SCAN predicts that ordered HfSe0.75Te1.25 (space group P3m1) (remark: doubtful: it includes the strain energy of another functional's geometry) has a formation energy per atom of -1.08 eV per atom. DFT (PBEsol) predicts that a substitutional arsenic impurity at the germanium site (As_Ge) (site 4 of 5) in Ge5Si9 (space group R3m) (sublattice concentration 1/15) (remark: doubtful) has a calculated maximum gap around the Fermi energy of 0.510 eV.